crystal  symmetry  system  method  remark  substitution energy [eV]
MnIrB₂P₂  P1  S substituting for B (6-fold site), on 1 of 12 sublattice sites  PBEsol  -  -0.76
Mn₆Ni₁₆P₇  Fm3̄m  C substituting for P (site 1 of 2), on 1 of 7 sublattice sites  SevenNet-0 (machine-learned potential)  -  3.10
SnGeSiN₄  P2₁/m  Ce substituting for Sn, on 1 of 4 sublattice sites  PBEsol  doubtful: it includes the strain energy of another functional's geometry  -2.37
CuPt-ordered InAlP₂  R3m  Zn substituting for In, on 1 of 7 sublattice sites  r2SCAN  doubtful: it includes the strain energy of another functional's geometry  0.72
BAl₃P₂As₂  P3m1  Si substituting for B, on 1 of 4 sublattice sites  TPSS  doubtful: it includes the strain energy of another functional's geometry  -0.63
Ti₄Co₄SbAs₃  P4̄3m  Sc substituting for Ti (site 1 of 2), on 1 of 8 sublattice sites  r2SCAN  -  0.49
Bi₄S₃Te₃  Cm  Se substituting for S (site 1 of 3), on 1 of 9 sublattice sites  r2SCAN+rVV10  doubtful: it includes the strain energy of another functional's geometry  0.12
InGa₂Al₂As₅  Cm  S substituting for As (next to 3 Ga and 1 In), on 1 of 15 sublattice sites  PET-OMat-S (machine-learned potential)  -  -0.06
GeSi₅  P2/m  N substituting for Ge, on 1 of 4 sublattice sites  PBE  doubtful: it includes the strain energy of another functional's geometry  1.23
SnSi₇  P4̄3m  Bi substituting for Si (next to 4 Si), on 1 of 28 sublattice sites  r2SCAN+rVV10+SOC  doubtful: it includes the strain energy of another functional's geometry  1.61
HfTe₂  -  P substituting for Te in a sheet, on 1 of 24 sublattice sites  MACE-MPA-0 (machine-learned potential)  -  0.33
IrRh₄Al₅  P4/m  Sn substituting for Al (next to 8 Rh), on 1 of 15 sublattice sites  PBE  doubtful: it includes the strain energy of another functional's geometry  2.42